Calculated properties

| crystal | space group | case | functional | remark | result |
|---|---|---|---|---|---|
| 4H-carborundum | - | oxygen–nitrogen complex (O(C)–N(C)), at two h-type C lattice sites, spin moment 1 μB in the +2 charge state and 0 μB in the +1 charge state, the +1 state being metastable rather than the lowest-energy form | DFT-HSE06 | the pair isn't bound at some charges; such values missed their lab check | 0 K emission peak width (FWHM) for capture of a CBM electron by the +2 charge state 0.30 eV |
| aluminium nitride (AlN) | - | rhenium at the aluminum position, net magnetization 2 μB (q = +2), 1 μB (q = +1) | DD-r²SCAN | such values missed their lab check | 0 K emission peak width (FWHM) for capture of a CBM electron by the +2 charge state 0.47 eV; PL FWHM (0 K, hole capture, initial charge +1) 0.47 eV |
| monoclinic hafnium(IV) oxide | P21/c | tungsten–silicon complex (W(Hf)–Si(Hf)), net magnetization 1 μB (q = +1), 2 μB (q = 0), metastable geometry for q = 0 | DFT-r2SCAN | the host also self-traps holes; such values missed their lab check | PL FWHM (0 K, hole capture, initial charge 0) 0.51 eV |
| HfZrO4 | Pc | W on Hf's site next to interstitial H, net spin 1 μB at charge 0 and 2 μB at charge -1, in a metastable form at charge 0 | HISS | the host also self-traps holes; such values missed their lab check | PL FWHM (0 K, hole capture, initial charge -1) 0.55 eV |